Crystal	Symmetry	Case	Method	Remark	Density of states within about 0.2 eV of the Fermi level [states/eV per atom]
rhombohedral Cu₄AgPt₂	R3m, no. 160	(112̄0) face, 5.4 Å film	BEEF-vdW	-	0.394
Al₅Cu	-	(110) surface slab, about 9 Å thick ({111} on the underlying cubic axes)	DFT (LDA)	doubtful	0.438